DFT results

We ran r²SCAN ΔSCF on r²SCAN+rVV10 geometries on a surface Zn atom (bonded to 2 O and F, and to Cl of the adsorbate; 1.2 Å below the adsorbate-free surface's top heavy atom) beside reacted SiMe3Cl (split into C3H9Si (on F) and Cl (on Zn)) on fluorinated ZnO(10-10) (wurtzite) with F at 11.9 per nm² (coverage 0.75 × 10¹⁴ cm⁻²) (remark: its lab check passed, but had no case like this; the surface is metastable, as it has a lower form; its calibration, in a metal, may not carry over; other products may be lower) and found that its binding energy Eb of the zinc 2p3/2 level with respect to the vacuum level of the surface without adsorbates (calibrated to one measured line) is 1028.16 eV.